An ordered monolayer of the thiol C4H10S (R-SH → RS* + ½ H2, R = butyl) on bare Co(0001) (5.44 molecules per nm², 2 per cell) was studied in BEEF-vdW on rev-vdW-DF2 geometries (remark: this kind of calculation missed its lab check; such changes were mostly too negative), where its change in work function on coating equals -1.46 eV. The band of the symmetric C-H stretch of CH3 bonded to Si (3 modes per cell) at the reacting site after the step SiMe3(NMe2) → SiMe3* + NMe2* on bare m-HfO2(-111) (simulation cell of 1.3 nm²) was studied in DFT-PBEsol (remark: not checked against measurements; the product may have lower forms; rough, from few k-points), where its infrared intensity (per cell, summed over both in-plane directions) equals 9.0 km/mol. Within ωB97M-V//ωB97X-D3(BJ), the gas-phase dissociation GaMe2⁺ → GaMe + CH3⁺ (remark: not checked against measurements) is found to have a dissociation energy at 0 K of 5.22 eV. Within B2GP-PLYP-D3(BJ)//ωB97X-D3(BJ), the gas-phase ion-pair formation e⁻ + InMe2(SiCl3) → InMe(SiCl3)⁺ + CH3⁻ + e⁻ (remark: not checked against measurements) is found to have a thermochemical threshold energy at 0 K of 8.91 eV. Within transition-state theory on rev-vdW-DF2//r²SCAN+rVV10, the reaction Ru(PhEt)(Et-chd) → Ru(PhEt)* + Et-chd (Ru(PhEt)(Et-chd) = (1-ethyl-1,4-cyclohexadiene)(ethylbenzene)ruthenium) on β-Si3N4(0001) with surface group densities of 6.0 nm⁻² (OH) and 6.0 nm⁻² (NH) (1.50 nm² surface unit cell, gas-phase pressure of 10 Pa) (remark: this method missed its lab check on sticking probabilities; a lower path may exist; from a constrained structure, not a true saddle; the slab has a lower form; with estimated vibrations) is found to have a log10 of the net rate per site in s⁻¹, ignoring competing reactions (150 °C) of -29.7, a log10 of the net rate per site in s⁻¹, ignoring competing reactions (250 °C) of -24.5, a log10 of the net rate per site in s⁻¹, ignoring competing reactions (350 °C) of -20.9 and a log10 of the net rate per site in s⁻¹, ignoring competing reactions (450 °C) of -18.4. Within DFT-r2SCAN, an O atom (bonded to 1 In, 1 Ga and 1 Zn; to 1 In, 1 Ga and 2 Zn without the defect; 2.83 Å from the defect) at an O vacancy holding one H (charge +1; as H on metal; the missing O was bonded to 1 In, 1 Ga and 1 Zn; nearest metals Ga at 1.6 Å, Zn at 2.0 Å, In at 2.4 Å, Zn at 3.5 Å and Zn at 3.7 Å) in amorphous In-Ga-Zn oxide (In:Ga:Zn = 2:1:2) (remark: such values missed their lab check; a learned potential made the glass) is found to have a quadrupole coupling C_Q of ¹⁷O of 4.23 MHz and a field-gradient asymmetry η of 0.66. Within r²SCAN ΔSCF on r²SCAN+rVV10 geometries, a C atom (in C4H10Al; bonded to 2 H, C and Al; one of 2 alike) of reacted AlEt3 (split into C4H10Al (on Ge) and C2H5 (on Si)) on H:Si0.5Ge0.5(100)-(2×1) with both atoms of every dimer singly H-terminated (coverage 0.82 × 10¹⁴ cm⁻²) (remark: not checked against measurements; one random arrangement of the alloy; other products may be lower) is found to have a core-level C 1s binding-energy shift (relative to C bonded to 2 H, C and Al in gaseous AlEt3) of -0.94 eV, an initial-state part of the C 1s shift (relative to C bonded to 2 H, C and Al in gaseous AlEt3) of 0.53 eV and a final-state (screening) part of the C 1s shift (relative to C bonded to 2 H, C and Al in gaseous AlEt3) of -1.47 eV. Within r²SCAN+rVV10, the band of the Ge-H stretch of GeH bonded to Ge and two Si (one mode per cell) at the reacting site after the step SiH4(g) → SiH3* + H* (at the two atoms of one dimer (bare Ge and bare Ge)) on otherwise H-covered Si(001)-2×1 (2.4 nm² cell) (remark: not checked against measurements; this method's intensities are noisy on Si and Ge, and weak ones by twofold or more; the product may have lower forms) is found to have an infrared intensity (per cell, field normal to the surface) of 23 km/mol. the reaction AlF2(NH2)(g) + e⁻ → AlF(NH2)(g) + F⁻(g) was studied in B2GP-PLYP-D3(BJ)//ωB97X-D3(BJ) (remark: not checked against measurements), where its thermochemical threshold energy at 0 K equals 3.38 eV. Within DD-RSH-CAM, a Ni_i center in GeAsSe (space group Pnna) (remark: a lower state may be missing; this method missed its lab check on levels) is found to have a zero phonon line (hole capture at charge +1) of 1.27 eV, a relaxation energy (hole capture at charge +1) of 0.20 eV, an emission peak if radiative (hole capture at charge +1) of 1.07 eV and an emission width at 300 K (hole capture at charge +1) of 0.24 eV. Within r²SCAN+rVV10, antipolar Pbca ZrO2 co-doped with 3.12% Ga and 3.12% Sc on the cation sublattice and charge-compensated by 1.56% vacancies on the O sublattice (fully relaxed, single Zr30GaScO63 SQS) is found to have a mean Bader charge of Ga of 2.00 e, a mean Bader charge of Zr of 2.69 e, a mean Bader charge of Sc of 2.14 e and a mean Bader charge of O of -1.34 e. An In atom (with a share of the trapped electrons; neighbours O at 2.14, 2.15, 2.29 and 2.31 Å; nearest metal In at 2.80 Å; 5.02 Å from the defect) at interstitial H (charge -1; as a hydroxyl; nearest metals Ga at 2.4 Å, In at 2.6 Å, Zn at 2.9 Å, Ga at 3.1 Å and Ga at 3.3 Å) in amorphous indium gallium zinc oxide with an atomic ratio of In:Ga:Zn = 1:1:2 was studied in LAK ΔSCF on r²SCAN geometries (remark: not checked against measurements; a learned potential made the glass; metals trap two of the electrons, and in HSE06 such forms are almost never as stable as charge +1; includes a lasting rearrangement of the glass; without the cell's charged background, about 0.2 eV higher per unit of positive charge), where its core-level In 3d binding-energy shift (relative to its element's mean in the defect-free film) equals -0.37 eV. H_i in amorphous InGaZnO4 generated with a cooling rate of 3 K/ps (E_F at CBM, ½H2 as reference state, 168-atom structure no. 8) was studied in DFT-HSE06 (remark: a learned potential made the glass; not checked against measurements), where its formation energy at the most stable site (charge +1) equals -0.97 eV and its formation energy at the most stable site (charge -1, counting only the hydride at -1) equals 0.63 eV. Within transition-state theory on r²SCAN+rVV10, the reaction [C4H7O]* + Hf(NMe2)4 → NMe2* + [C4H7O]Hf(NMe2)3* (Hf(NMe2)4 = tetrakis(dimethylamido)hafnium) at a full inhibitor layer of butanal (bound by butanal → C4H7O* + ½ H2; 4.0 per nm²) on pristine W(110) (1.48 nm² surface unit cell, gas-phase pressure of 10 Pa) (remark: not checked against measurements; from a constrained structure, not a true saddle; the final products' energy is unknown; with estimated vibrations) is found to have a log10 of the net rate per site in s⁻¹, ignoring competing reactions (150 °C) of -42.2, a log10 of the net rate per site in s⁻¹, ignoring competing reactions (250 °C) of -35.5 and a log10 of the net rate per site in s⁻¹, ignoring competing reactions (350 °C) of -30.8. Within a collision-limit estimate on ωB97M(2)//PBE0-D3(BJ), the gas-phase reaction TaCl(NH2)4 → Ta(NH2)4 + Cl (remark: not checked against measurements) is found to have a log10 of an upper bound on the high-pressure rate constant in s⁻¹ (200 °C) of -31.0, a log10 of an upper bound on the high-pressure rate constant in s⁻¹ (300 °C) of -22.6 and a log10 of an upper bound on the high-pressure rate constant in s⁻¹ (400 °C) of -16.7. Within RPBE on rescaled r²SCAN geometries, the Al-H pair (Al on Ru's site and interstitial H) in Ru (space group P63/mmc) (96-site supercell, 3.28 Å apart, sharing 3 host neighbours, H beside 6 Ru) (remark: not checked against measurements) is found to have a binding energy (positive if they attract) of 0.057 eV. An In atom (bonded to 6 O at 2.10 to 2.41 Å) in amorphous In-Ga-Zn oxide (In:Ga:Zn = 2:2:1) (defect-free, quenched sample 8) was studied in HSE06 on r²SCAN geometries (remark: such values missed their lab check, which had only other elements; a learned potential made the glass; the sign means little, as η is near 1), where its quadrupole coupling C_Q of ¹¹⁵In equals -145 MHz. Within transition-state theory on optB88-vdW//r²SCAN+rVV10, the reaction [C4H7O]* + MoCl5 → Cl* + [C4H7O]MoCl4* at a full inhibitor layer of butanal (bound by butanal → C4H7O* + ½ H2; 5.6 per nm²) on pristine TiN(100) (1.78 nm² surface unit cell, gas-phase pressure of 10 Pa) (remark: not checked against measurements; each molecule is taken to wait as the bound ion; from a constrained structure, not a true saddle; other bonds change too; the adsorbed precursor is ionized, so this holds only at about one per cell; the top may be a constrained point on the way into the layer; with estimated vibrations) is found to have a log10 of the net rate per site in s⁻¹, ignoring competing reactions (250 °C) of -4.1, a log10 of the net rate per site in s⁻¹, ignoring competing reactions (400 °C) of -3.3 and a log10 of the net rate per site in s⁻¹, ignoring competing reactions (550 °C) of -2.8. Within CCSD(T)//ωB97X-D3(BJ), the reaction PO2(OH)(g) + e⁻ → PO(OH)(g) + O⁻(g) (remark: not checked against measurements) is found to have a thermochemical threshold energy at 0 K of 3.52 eV. Pd on Ga's site in wurtzite GaN (space group P63mc) (net spin 2 μB at charge -1 and 1 μB at charge -2) was studied in DD-r²SCAN (remark: such values missed their lab check), where its emission width at 0 K (hole capture at charge -2) equals 0.39 eV. Within r²SCAN ΔSCF on r²SCAN+rVV10 geometries, an F atom (bonded to Mo; 3.0 Å above the adsorbate-free surface's top heavy atom) of intact adsorbed MoF6 on bare NiSi(010), in the setting Pnma, whose b is the shortest axis (coverage 0.89 per nm²) (remark: not checked against measurements; the thin slab distorts; the surface is metastable, as it has a lower form; partly dissociated, with a bond stretched by over 18%; at best metastable, as a reacted form is lower) is found to have a core-level F 1s binding-energy shift (relative to F bonded to Mo in gaseous MoF6, after adding the adsorbate-free surface's work function) of -4.42 eV, an initial-state part of the F 1s shift (relative to F bonded to Mo in gaseous MoF6, after adding the adsorbate-free surface's work function) of -2.04 eV and a final-state (screening) part of the F 1s shift (relative to F bonded to Mo in gaseous MoF6, after adding the adsorbate-free surface's work function) of -2.38 eV. the gas-phase ion-pair formation e⁻ + SiH3(NC4H8) → SiH2(NC4H8)⁺ + H⁻ + e⁻ (ligand: pyrrolidino) was studied in ωB97M-V//ωB97X-D3(BJ) (remark: not checked against measurements), where its thermochemical threshold energy at 0 K equals 9.09 eV. NbN (space group Fm-3m) (fully relaxed (110)[1-10] shear deformation) was studied in DFT-r2SCAN (remark: in r2SCAN the structure is unstable, or nearly so, even before it's strained), where its volume change (at 1.4% shear strain) equals 0.0 %, its volume change (at 3.5% shear strain) equals 0.2 %, its volume change (at 7% shear strain) equals 0.8 %, its volume change (at 10.5% shear strain) equals 1.8 %, its volume change (at 14% shear strain) equals 3.1 % and its volume change (at 17.5% shear strain) equals 4.6 %. interstitial-type H defect near the boundary of non-crystalline Al2O3 on non-crystalline InGaZn4O7 (depth of 2.2 Å in amorphous InGaZn4O7 from interface 1, 1 O neighbor(s) in charge state +1, 2 Ga neighbor(s) in charge state -1) was studied in TASK (remark: one site in one model; one charge is only metastable; the glass itself may hold the carrier; the same calculation in HSE06 missed its lab check), where its transition level above valence band of amorphous InGaZn4O7 (+1/-1) equals 2.71 eV. Within DFT-r2SCAN, an O atom (bonded to 2 In and 1 Ga; 2.92 Å from the defect) at an O vacancy (charge 0; the missing O was bonded to 2 In and 1 Ga; nearest metals In at 1.7 Å, In at 1.7 Å, Ga at 2.6 Å, Ga at 3.1 Å and Ga at 3.3 Å) in amorphous In-Ga oxide (In:Ga = 2:1) (remark: not checked against measurements; a learned potential made the glass; it may ionize in a larger cell; with the core hole its sign may differ) is found to have an initial-state O 1s binding-energy shift (relative to its element's mean in the defect-free film) of -0.39 eV and an initial-state O 1s binding-energy shift (relative to the same atom without the defect) of -0.03 eV. initially bare Cu(111), after adsorbing 9.1 N per nm² (0.66 nm² cell) was studied in rev-vdW-DF2//r²SCAN+rVV10 (remark: a rebuilt layer, which a real surface needn't reach; r2SCAN+rVV10 missed its lab check on level shifts), where its work function equals 5.20 eV and its change in work function from the unmodified surface equals 0.14 eV. SiH2(NHtBu)2 adsorbed on fluorinated β-Ga2O3(010), with 2.9 terminal F and 8.7 bridging F per nm² (associative (non-dissociative) adsorption at 0.49 nm⁻²) was studied in HSE06-D3//r²SCAN+rVV10 (remark: not checked against measurements; the surface is metastable, as it has a lower form; at best metastable, as a reacted form is lower in r2SCAN+rVV10; a bond of the surface opens), where its adsorption energy (negative if bound) equals -2.31 eV. The reaction Mg* + 2 HCl(g) + 2 PMe3(g) → Mg vacancy holding 2 H + MgCl2(PMe3)2(g) at a top Mg atom (originally bonded to 5 O) on pristine MgO(100) surface (cell area 1.41 nm²) was studied in r²SCAN+rVV10 (remark: not checked against measurements), where its overall reaction energy per atom removed equals -1.11 eV. Within ωB97M-V without VV10//ωB97X-D3(BJ), gaseous MoEtCl (name: chloro(ethyl)molybdenum) (remark: not checked against measurements) is found to have a mean static electronic polarizability of 12.7 Å³. A V_O center in HfZrO4 (space group Pc) (O site, 2 Hf + 2 Zr neighbours at a mean 2.19 Å, net moment 1 μB at charge -1 and 0 μB at charge -2) was studied in DFT-HSE06 (remark: the host also self-traps holes; such energies were too low in their lab check), where its vertical emission energy if radiative (hole capture at charge -2) equals 4.52 eV. A free-standing 0.93 nm diameter [110] nanowire of CoAl (space group Pm-3m) (24 atoms per repeat, as Al12Co12, 300 K, current along the wire) was studied in DFT-PBEsol (remark: not checked against measurements), where its ballistic conductance (Fermi level shifted by -0.2 eV) equals 6.76 G₀, its ballistic conductance (Fermi level shifted by -0.1 eV) equals 5.74 G₀, its ballistic conductance (Fermi level shifted by +0.1 eV) equals 6.30 G₀ and its ballistic conductance (Fermi level shifted by +0.2 eV) equals 5.52 G₀. the gas-phase dissociative ionization e⁻ + Ir(OH)3 → Ir(OH)2 + OH⁺ + 2 e⁻ was studied in B2GP-PLYP-D3(BJ)//ωB97X-D3(BJ) (remark: not checked against measurements; a ground state's spin is unsure), where its thermochemical threshold energy at 0 K equals 16.30 eV.